{"formula": "HfSi/BP(001) contact", "xc": "DFT (r2SCAN)", "interface energy [J/m²]": 1.47}